DFT (PBEsol) run on HgPbCdMgSe4 (space group #82), P = 6 GPa finished: theoretical band gap Eg = 0.99 eV
r²SCAN+D3(BJ) run on C12H10Cl2HgN2O4 (space group #2), P = 2 GPa (remark: doubtful) finished: orientationally averaged effective hole mass (harmonic average) = 1.815 m0
SG4 run on PtSn2Nb2S10 (space group P-3m1), at 6 GPa finished: DOS within ~0.4 eV of EF = 0.273 states/eV per atom
hybrid DFT (HSE06) run on Mo6HfP4 (space group #187), P = 6 GPa finished: mean atomic volume = 14.2 Å³ per atom
PET-OMAD-S (machine-learned potential) run on Sc4SeS3 (space group #65) finished: bulk elastic modulus = 96 GPa
hybrid DFT (HSE06) run on NaCs3Te4 (space group #71), uniaxial [001] strain of -1.6% finished: unit-cell edge length a = 5.908 Å, unit-cell parameter b = 6.621 Å, lattice constant c = 20.27 Å, crystal density = 3.904 g/cc, average nearest-neighbour interatomic distance = 3.248 Å, shortest Cs–X distance (X in the first shell) = 3.861 Å
SCAN+rVV10 run on PdCo4Ni (space group #156) finished: net spin moment = 1.40 μB per atom
hybrid DFT (HSE06) run on AlHf3 (space group #223), cell parameters taken from Nb3Al finished: DOS within ~0.2 eV of EF = 0.753 states/eV per atom, arithmetic mean of the Voigt and Reuss shear moduli = 80.48 GPa, Young's modulus (Voigt–Reuss–Hill average) = 213.4 GPa, single-crystal elastic constant C11 = 347.6 GPa, single-crystal elastic constant C12 = 132.2 GPa, single-crystal elastic constant C44 = 66.13 GPa